Simulation summary

- HfPtSe₄ (space group P3̄m1), neutral Cu in an interstitial position, cell size N_atoms = 24: rev-vdW-DF2 largest shift of a host atom 0.234 Å
- AlInGa₂P₄ (space group I4̄2m), neutral Li in an interstitial position, cell size N_atoms = 32: PBEsol largest shift of a host atom 0.117 Å
- CaPbTi₂O₆ (space group Pmm2), neutral O vacancy (site 1 of 4), cell size N_atoms = 30: PBEsol largest shift of a host atom 0.171 Å
- Sn3SiGe4 (space group Cm), neutral O interstitial, under -0.5% of biaxial strain in the (11-20) plane (on the ordered crystal's own axes), 32-atom cell: PBE largest shift of a host atom 0.569 Å
- LaFe₄Sb₁₂ (space group Im3̄), neutral Fe-on-Sb antisite defect, cell size N_atoms = 34: PBE largest shift of a host atom 0.237 Å
- ZrSnTe₄ (space group P2/m), neutral Sn self-interstitial, cell size N_atoms = 24: PBE+D3(BJ) largest shift of a host atom 0.295 Å
- Ge₃Si₇ (space group P1), neutral H in an interstitial position, cell size N_atoms = 30: PBE largest shift of a host atom 0.465 Å
- TaNbS₂Te₂ (space group P6̄m2), neutral Nb self-interstitial, cell size N_atoms = 24: PBE+D3(BJ) largest shift of a host atom 0.188 Å
- In₄NPAs₂ (space group P1), neutral O in an interstitial position, cell size N_atoms = 32: PBE largest shift of a host atom 0.489 Å
- indium(III) arsenide, neutral Cu in an interstitial position, cell size N_atoms = 32: PBEsol largest shift of a host atom 0.046 Å
- zirconium mononitride (space group P6₃/mmc), neutral B in an interstitial position, cell size N_atoms = 36: PBEsol largest shift of a host atom 0.402 Å
- elemental silver, neutral Ag self-interstitial, cell size N_atoms = 27: PBEsol largest shift of a host atom 0.396 Å
- Ti₂MoSi₆ (space group C222), neutral O in an interstitial position, cell size N_atoms = 36: r²SCAN largest shift of a host atom 0.344 Å
- CoNi₃Si₈ (space group Pmmm), neutral Co self-interstitial, cell size N_atoms = 24: PBEsol largest shift of a host atom 2.579 Å
- Ga₂NAs (space group R3m), neutral O in an interstitial position, cell size N_atoms = 28: PBE largest shift of a host atom 2.673 Å
- LuGa3 (space group Pm-3m), neutral Ga interstitial, 32-atom cell: r²SCAN largest shift of a host atom 0.505 Å
- Fe₂Ni (space group Immm), neutral N in an interstitial position, cell size N_atoms = 27: PBEsol largest shift of a host atom 0.139 Å
- Al3AsSb2 (space group P-4m2), neutral H interstitial, 24-atom cell: PBE largest shift of a host atom 0.684 Å
- MoSeTe (space group P-6m2), neutral Mo interstitial, 24-atom cell: rev-vdW-DF2 largest shift of a host atom 1.109 Å
- MgSn₃Zn₂O₆ (space group Pm), neutral O self-interstitial, cell size N_atoms = 24: PBE+D3(BJ) largest shift of a host atom 1.713 Å
- alpha-magnesium dichloride (space group R3̄m), neutral Mg self-interstitial, 36-atom supercell at +2% (0001) epitaxial strain: PBE+D3(BJ) largest shift of a host atom 1.399 Å
- alpha-NaAlO2 (space group R-3m), neutral H interstitial, 52-atom cell: PBE largest shift of a host atom 0.116 Å
- Sn2S3Se (space group P3m1), neutral H interstitial, 24-atom cell: PBE+D3(BJ) largest shift of a host atom 0.119 Å
- Pt2Ga3 (space group P-3m1), neutral Ga interstitial, 30-atom cell: r²SCAN largest shift of a host atom 0.324 Å
- GeSiCSn (space group P4̄m2), neutral Si vacancy, cell size N_atoms = 32: PBE largest shift of a host atom 1.861 Å
- WMoS₄ (space group P6̄m2), neutral Cu in an interstitial position, 24-atom supercell at +3% (0001) epitaxial strain: PBE+D3(BJ) largest shift of a host atom 0.202 Å
- CdZnS2 (space group P3m1), neutral Li interstitial, 36-atom cell: r²SCAN largest shift of a host atom 0.148 Å
- BaSrPI (space group R3m), neutral I self-interstitial, cell size N_atoms = 28: PBEsol largest shift of a host atom 3.772 Å
- Mg₃Cu₂As₂Te (space group P4/mmm), neutral Cu self-interstitial, cell size N_atoms = 32: PBEsol largest shift of a host atom 0.704 Å
- ScZnInO4 (space group R3m), neutral Zn interstitial, 28-atom cell: PBEsol largest shift of a host atom 1.233 Å
- lanthanum dititanate pyrochlore, neutral La vacancy, cell size N_atoms = 44: r²SCAN largest shift of a host atom 0.259 Å
- thiogallate-type cadmium aluminum selenide, neutral Cd self-interstitial, cell size N_atoms = 35: r²SCAN largest shift of a host atom 0.318 Å